| formula | case | functional | remark | result |
|---|---|---|---|---|
| fluorine-covered α-cristobalite SiO2(101) at 4.9 F atoms/nm² | etch step (*O)3SiF + HF(g) + HF(g) → (*O)2SiF2 + *OH + HF(g) (HF breaking the Si-O back bond, with a second HF as the proton's relay), lateral cell size: 1.63 nm² | HSE06-D3(BJ)//r2SCAN+rVV10 | - | calculated gap of the thin slab with its surface states (before the step) 8.23 eV; highest occupied level of the slab (before the step, relative to vacuum) -10.3 eV; lowest unoccupied level of the slab (before the step, relative to vacuum) -2.07 eV; calculated gap of the thin slab with its surface states (at the transition state) 8.07 eV; calculated gap of the thin slab with its surface states (after the step, with any gaseous product gone) 8.19 eV; highest occupied level of the slab (after the step, with any gaseous product gone, relative to vacuum) -10.1 eV |
| (111) surface of silicon with every outermost atom terminated by a single hydrogen atom | etch step (*Si)3Si• + NF3(g) → (*Si)3SiF + NF2(g) (the dangling bond taking F from NF3), lateral cell size: 1.15 nm² | r2SCAN+rVV10 | its k-points omit Γ, so the gap may be too wide | calculated gap of the thin slab with its surface states (before the step) 1.10 eV; calculated gap of the thin slab with its surface states (at the transition state) 1.04 eV; calculated gap of the thin slab with its surface states (after the step, with any gaseous product gone) 1.42 eV |